Computed values

formula & space group & functional & remark & electronic density of states near the Fermi level (within about 0.2 eV) [states/eV per atom] & Fermi velocity averaged over the Fermi surface [10⁵ m/s] & spin polarization P close to the Fermi level [%] & maximum spin magnetic moment on a single atom [μB] \\
\hline
Fe2OSe & R-3m & DFT-PBEsol & not the ground state & 0.878 & 2.336 & -43.39 & 2.904 \\